| formula | theory | remark | result |
|---|---|---|---|
| glassy S0.68Ge0.32 | r2SCAN+rVV10 | a learned potential made the glass; this method failed its lab check; its conductivities tend to be low | thermal conductivity at 600 K from Allen-Feldman theory 0.218 W/(m·K) |
| glassy Se0.94Ge0.06 | r2SCAN+rVV10 | a learned potential made the glass; this method failed its lab check; its conductivities tend to be low | thermal conductivity at 100 K from Allen-Feldman theory 0.117 W/(m·K); thermal conductivity at 150 K from Allen-Feldman theory 0.123 W/(m·K); thermal conductivity at 200 K from Allen-Feldman theory 0.125 W/(m·K); thermal conductivity at 250 K from Allen-Feldman theory 0.126 W/(m·K); thermal conductivity at 400 K from Allen-Feldman theory 0.127 W/(m·K); thermal conductivity at 500 K from Allen-Feldman theory 0.127 W/(m·K) |
| glassy Pb0.1Te0.9Ox | r2SCAN+rVV10 | a learned potential made the glass; this method failed its lab check; its conductivities tend to be low | thermal conductivity at 600 K from Allen-Feldman theory 0.555 W/(m·K) |
| glassy Si0.62Al0.26Li0.12O1.69 | r2SCAN+rVV10 | a learned potential made the glass; this method failed its lab check; its conductivities tend to be low | thermal conductivity at 600 K from Allen-Feldman theory 1.23 W/(m·K) |
| glassy Se0.55Sb0.25Ge0.1Te0.1 | r2SCAN+rVV10 | a learned potential made the glass; this method failed its lab check; its conductivities tend to be low | thermal conductivity at 600 K from Allen-Feldman theory 0.148 W/(m·K) |
| glassy silicon zirconium oxynitride (Si0.84Zr0.16O0.301N1.133) | r2SCAN+rVV10 | a learned potential made the glass; this method failed its lab check; its conductivities tend to be low | thermal conductivity at 100 K from Allen-Feldman theory 0.416 W/(m·K); thermal conductivity at 150 K from Allen-Feldman theory 0.652 W/(m·K); thermal conductivity at 200 K from Allen-Feldman theory 0.837 W/(m·K); thermal conductivity at 250 K from Allen-Feldman theory 0.977 W/(m·K); thermal conductivity at 400 K from Allen-Feldman theory 1.23 W/(m·K); thermal conductivity at 500 K from Allen-Feldman theory 1.32 W/(m·K) |
| amorphous As50Ge20Te30 | r2SCAN+rVV10 | a learned potential made the glass; this method failed its lab check; its conductivities tend to be low | thermal conductivity at 600 K from Allen-Feldman theory 0.157 W/(m·K) |
| glassy As0.5S0.32P0.09Sb0.09 | r2SCAN+rVV10 | a learned potential made the glass; this method failed its lab check; its conductivities tend to be low | thermal conductivity at 100 K from Allen-Feldman theory 0.145 W/(m·K); thermal conductivity at 150 K from Allen-Feldman theory 0.156 W/(m·K); thermal conductivity at 200 K from Allen-Feldman theory 0.160 W/(m·K); thermal conductivity at 250 K from Allen-Feldman theory 0.163 W/(m·K); thermal conductivity at 400 K from Allen-Feldman theory 0.166 W/(m·K); thermal conductivity at 500 K from Allen-Feldman theory 0.167 W/(m·K) |
| glassy Si0.53La0.3Hf0.17O1.85 | r2SCAN+rVV10 | a learned potential made the glass; this method failed its lab check; its conductivities tend to be low | thermal conductivity at 100 K from Allen-Feldman theory 0.330 W/(m·K); thermal conductivity at 150 K from Allen-Feldman theory 0.430 W/(m·K); thermal conductivity at 200 K from Allen-Feldman theory 0.499 W/(m·K); thermal conductivity at 250 K from Allen-Feldman theory 0.550 W/(m·K); thermal conductivity at 400 K from Allen-Feldman theory 0.639 W/(m·K); thermal conductivity at 500 K from Allen-Feldman theory 0.671 W/(m·K) |
| glassy Nb0.67La0.33O2.17 | r2SCAN+rVV10 | a learned potential made the glass; this method failed its lab check; its conductivities tend to be low | thermal conductivity at 100 K from Allen-Feldman theory 0.382 W/(m·K); thermal conductivity at 150 K from Allen-Feldman theory 0.511 W/(m·K); thermal conductivity at 200 K from Allen-Feldman theory 0.601 W/(m·K); thermal conductivity at 250 K from Allen-Feldman theory 0.667 W/(m·K); thermal conductivity at 400 K from Allen-Feldman theory 0.774 W/(m·K); thermal conductivity at 500 K from Allen-Feldman theory 0.809 W/(m·K) |
| amorphous Ge6Te83Se11 | r2SCAN+rVV10 | a learned potential made the glass; this method failed its lab check; its conductivities tend to be low | thermal conductivity at 600 K from Allen-Feldman theory 0.140 W/(m·K) |
| glassy Ge0.4S0.33Te0.27 | r2SCAN+rVV10 | a learned potential made the glass; this method failed its lab check; its conductivities tend to be low | thermal conductivity at 600 K from Allen-Feldman theory 0.164 W/(m·K) |
| glassy S0.63Sb0.37 | r2SCAN+rVV10 | a learned potential made the glass; this method failed its lab check; its conductivities tend to be low | thermal conductivity at 100 K from Allen-Feldman theory 0.162 W/(m·K); thermal conductivity at 150 K from Allen-Feldman theory 0.185 W/(m·K); thermal conductivity at 200 K from Allen-Feldman theory 0.198 W/(m·K); thermal conductivity at 250 K from Allen-Feldman theory 0.204 W/(m·K); thermal conductivity at 400 K from Allen-Feldman theory 0.213 W/(m·K); thermal conductivity at 500 K from Allen-Feldman theory 0.215 W/(m·K) |
| glassy As0.5Se0.3Sn0.15Sb0.05 | r2SCAN+rVV10 | a learned potential made the glass; this method failed its lab check; its conductivities tend to be low | thermal conductivity at 600 K from Allen-Feldman theory 0.177 W/(m·K) |
| amorphous Si85Ge15 oxide | r2SCAN+rVV10 | a learned potential made the glass; the cells have voids; this method failed its lab check; its conductivities tend to be low | thermal conductivity at 600 K from Allen-Feldman theory 1.01 W/(m·K) |
| glassy Si0.58Al0.3Zr0.12O1.85 | r2SCAN+rVV10 | a learned potential made the glass; this method failed its lab check; its conductivities tend to be low | thermal conductivity at 600 K from Allen-Feldman theory 0.978 W/(m·K) |
| glassy silicon-boron-carbon (40 at.% Si, 46 at.% B and 14 at.% C, ρ = 2.492 g/cm³) | r2SCAN+rVV10 | a learned potential made the glass; this method failed its lab check; its conductivities tend to be low | thermal conductivity at 600 K from Allen-Feldman theory 1.05 W/(m·K) |
| amorphous Ge48Si12Se40 | r2SCAN+rVV10 | a learned potential made the glass; this method failed its lab check; its conductivities tend to be low | thermal conductivity at 600 K from Allen-Feldman theory 0.242 W/(m·K) |
| glassy Zn0.77Ge0.13W0.1Ox | r2SCAN+rVV10 | a learned potential made the glass; this method failed its lab check; its conductivities tend to be low | thermal conductivity at 600 K from Allen-Feldman theory 0.752 W/(m·K) |
| glassy aluminum silicon oxynitride (Al0.5Si0.5O0.968N0.521) | r2SCAN+rVV10 | a learned potential made the glass; this method failed its lab check; its conductivities tend to be low | thermal conductivity at 600 K from Allen-Feldman theory 1.56 W/(m·K) |
| amorphous Al67Sc33 oxide | r2SCAN+rVV10 | a learned potential made the glass; this method failed its lab check; its conductivities tend to be low | thermal conductivity at 100 K from Allen-Feldman theory 0.555 W/(m·K); thermal conductivity at 150 K from Allen-Feldman theory 0.866 W/(m·K); thermal conductivity at 200 K from Allen-Feldman theory 1.10 W/(m·K); thermal conductivity at 250 K from Allen-Feldman theory 1.27 W/(m·K); thermal conductivity at 400 K from Allen-Feldman theory 1.55 W/(m·K); thermal conductivity at 500 K from Allen-Feldman theory 1.64 W/(m·K) |
| glassy Se0.62Sb0.28Te0.1 | r2SCAN+rVV10 | a learned potential made the glass; this method failed its lab check; its conductivities tend to be low | thermal conductivity at 600 K from Allen-Feldman theory 0.164 W/(m·K) |
| amorphous Ge32Se28Te21S19 | r2SCAN+rVV10 | a learned potential made the glass; this method failed its lab check; its conductivities tend to be low | thermal conductivity at 100 K from Allen-Feldman theory 0.125 W/(m·K); thermal conductivity at 150 K from Allen-Feldman theory 0.133 W/(m·K); thermal conductivity at 200 K from Allen-Feldman theory 0.137 W/(m·K); thermal conductivity at 250 K from Allen-Feldman theory 0.138 W/(m·K); thermal conductivity at 400 K from Allen-Feldman theory 0.141 W/(m·K); thermal conductivity at 500 K from Allen-Feldman theory 0.141 W/(m·K) |
| glassy Te0.5Ge0.35Se0.15 | r2SCAN+rVV10 | a learned potential made the glass; this method failed its lab check; its conductivities tend to be low | thermal conductivity at 100 K from Allen-Feldman theory 0.133 W/(m·K); thermal conductivity at 150 K from Allen-Feldman theory 0.138 W/(m·K); thermal conductivity at 200 K from Allen-Feldman theory 0.141 W/(m·K); thermal conductivity at 250 K from Allen-Feldman theory 0.142 W/(m·K); thermal conductivity at 400 K from Allen-Feldman theory 0.143 W/(m·K); thermal conductivity at 500 K from Allen-Feldman theory 0.143 W/(m·K) |